Calculated properties

Al3N4Y (space group Cm), Cu_Al, ordered compound, not a random alloy, Wyckoff site 2a, 4 × N at d_avg = 1.96 Å
functional: HSE06
distance from the Cu atom to its nearest neighbour, N (charge -2): 1.98 Å
displacement of the Cu atom from the lattice site (charge -2): 0.53 Å